{"compound": "monoclinic SnGe10Si", "space_group": "#6", "system": "neutral native germanium interstitial, 24-atom supercell", "method": "DFT-LDA", "largest shift of a host atom [Å]": 1.669}
{"compound": "alpha-GaN(11-20) surface", "system": "14.3 Å thick", "method": "GGA-PBEsol", "mean distance to the nearest neighbour [Å]": 1.913, "distance between the film's outermost nuclei [Å]": 12.76, "shortest distance between two atoms [Å]": 1.836}